## ZnInAsSe (R3m), -0.5% biaxial strain in the (0001) plane
PBEsol+D3 results
volume: 25.1 Å³ per atom

## Pb3GeSn2 (P3m1)
LAK results
density of states within about 0.2 eV of the Fermi level: 0.206 states/eV per atom